Simulation summary

HfZrO₄ (Pc), complex of a Sr atom occupying a Hf lattice site and a W atom occupying a Hf lattice site, polar orthorhombic phase, Hf and Zr in alternate (001) planes, charge -2, spin 1, about C1 symmetry, nucleus: Sr with 8 O at 2.26 to 3.02 Å, part of the defect, 3.71 Å from the atom with the most spin by DD-PBE0 on HSE06 geometries (remark: the isotropic part lacks core polarization) => isotropic hyperfine interaction constant A_iso for ⁸⁷Sr -0.23 MHz, axial part (A∥ − A_iso)/2 of the ⁸⁷Sr hyperfine interaction -0.14 MHz
tetragonal SrTiO3 (I4/mcm), Os on Ti's site, charge +2, spin 1, about C1 symmetry, nucleus: Sr with 12 O at 2.66 to 2.88 Å, 3.42 Å from the atom with the most spin, mean of 2 alike by DD-PBE0 on HSE06 geometries (remark: some of the distortion may be the host's own; the isotropic part lacks core polarization) => isotropic hyperfine interaction constant A_iso for ⁸⁷Sr -0.65 MHz, axial part (A∥ − A_iso)/2 of the ⁸⁷Sr hyperfine interaction -0.13 MHz
monoclinic HfO2 (P21/c), Sr on Hf's site next to W on Hf's site, charge +1, spin 1/2, about C1 symmetry, nucleus: Sr with 7 O at 2.33 to 2.47 Å, part of the defect, 2.37 Å from the atom with the most spin by PBEsol on HSE06 geometries (remark: this charge is never the stable one; the isotropic part lacks core polarization) => isotropic hyperfine interaction constant A_iso for ⁸⁷Sr -13.4 MHz, axial part (A∥ − A_iso)/2 of the ⁸⁷Sr hyperfine interaction -5.64 MHz
wurtzite GaN (P6₃mc), Sr atom occupying a Ga lattice site, charge +1, spin 1, about Cs symmetry, nucleus: Sr with 5 N at 2.30 to 3.00 Å, part of the defect, 2.34 Å from the atom with the most spin by r²SCAN on HSE06 geometries (remark: rough, as it's sensitive to the k-mesh; the isotropic part lacks core polarization) => isotropic hyperfine interaction constant A_iso for ⁸⁷Sr -9.82 MHz, axial part (A∥ − A_iso)/2 of the ⁸⁷Sr hyperfine interaction -4.73 MHz
wurtzite AlN, Sr atom occupying an Al lattice site, charge +2, spin 3/2, about Cs symmetry, nucleus: Sr with 5 N at 2.26 to 2.93 Å, part of the defect, 2.3 Å from the atom with the most spin by HSE06 (remark: the ground state is unsure; rough, as it's sensitive to the k-mesh; the isotropic part lacks core polarization) => isotropic hyperfine interaction constant A_iso for ⁸⁷Sr -37.2 MHz, axial part (A∥ − A_iso)/2 of the ⁸⁷Sr hyperfine interaction 2.97 MHz